Computed values

acid hydrolysis of the Si-O bond in the silicon oxynitride cluster model SiF3-OSi(NH2)3 by aqueous H3O⁺, 3 further explicit waters, etchant at 1 mol/L, associative path; ωB97M-V/SMD//B3LYP-D4 (remark: this method missed its lab check; no saddle was found, so a constrained structure stands in for it); electronic energy of the first transition state relative to the separated reactants (Si-O forms) -68.7 kJ/mol
aqueous cleavage of the Si-Sb bond of SiH2(OH)-SbH2 (a cluster model of antimony-doped silicon) by HF2⁻, 3 further explicit waters, etchant at 1 mol/L, associative path; ωB97M-V/SMD//B3LYP-D4 (remark: this method missed its lab check; the vibrations don't confirm a saddle); electronic energy of the first transition state relative to the separated reactants (Si-F forms) -10.6 kJ/mol
H3PO4-assisted aqueous reaction Si(OSiH3)(NH2)2-NHSiH3 + H2O (Si–N cleavage, Si oxynitride cluster model), 3 further explicit waters, etchant at 1 mol/L, associative path; ωB97M-V/SMD//B3LYP-D4 (remark: this method missed its lab check; no saddle was found, so a constrained structure stands in for it); electronic energy of the first transition state relative to the separated reactants (Si-O forms) -47.8 kJ/mol
SiGe oxide etching by OH⁻(aq) (cluster GeF3-OSiH3, Ge-O bond broken), 3 further explicit waters, etchant at 1 mol/L, associative path; ωB97M-V/SMD//B3LYP-D4 (remark: this method missed its lab check; no saddle was found, so a constrained structure stands in for it); electronic energy of the first transition state relative to the separated reactants (Ge-O forms and H transfer) -25.1 kJ/mol
the aqueous cleavage of the Si-O bond of SiF3-OSi(OSiH3)3 (a cluster model of SiO2) by HF2⁻, 3 further explicit waters, etchant at 1 mol/L, associative path; ωB97M-V/SMD//B3LYP-D4 (remark: this method missed its lab check; no saddle was found, so a constrained structure stands in for it); electronic energy of the first transition state relative to the separated reactants (Si-F forms) -38.0 kJ/mol; electronic energy of the fourth transition state relative to the separated reactants (Si-O breaks) -108.1 kJ/mol
the aqueous cleavage of the Si-O bond of SiF2-O in the ring SiF2O(SiH2O) (a cluster model of strained SiO2) by acid hydrolysis with H3O⁺, 3 further explicit waters, etchant at 1 mol/L, associative path; ωB97M-V/SMD//B3LYP-D4 (remark: this method missed its lab check; no saddle was found, so a constrained structure stands in for it; probably too high, as the hydronium must stay beside the bond); electronic energy of the first transition state relative to the separated reactants (Si-O forms) -19.5 kJ/mol
neutral aqueous hydrolysis of the Si-O bond in the HSQ model cluster SiH2(OSiH3)-OSiH3, 3 further explicit waters, in pure water, associative path; ωB97M-V/SMD//B3LYP-D4 (remark: this method missed its lab check; the vibrations don't confirm a saddle); electronic energy of the first transition state relative to the separated reactants (Si-O forms) 2.0 kJ/mol
the aqueous cleavage of the Si-O bond of SiF3-OSi(OH)3 (a cluster model of SiO2) by H2SO4, 3 further explicit waters, etchant at 1 mol/L, its parts already together, associative path; ωB97M-V/SMD//B3LYP-D4 (remark: this method missed its lab check; no saddle was found, so a constrained structure stands in for it); electronic energy of the first transition state relative to the separated reactants (Si-O forms) -35.4 kJ/mol